Crystal & Space group & Functional & Average of the 4 shortest interatomic distances from the Mg site [Å] \\
\hline
PbMg3TeSSe2 & Cm & r²SCAN & 2.621 \\
ordered Mg$_{0.5}$Zn$_{0.5}$Se$_{0.75}$Te$_{0.25}$ & Pm & r²SCAN & 2.595 \\
ordered Mg$_{0.25}$Zn$_{0.75}$Se$_{0.5}$Te$_{0.5}$ & Pm & HSE & 2.642 \\
ordered Mg$_{0.5}$Zn$_{0.5}$S$_{0.25}$Te$_{0.75}$ & Pm & r²SCAN & 2.698 \\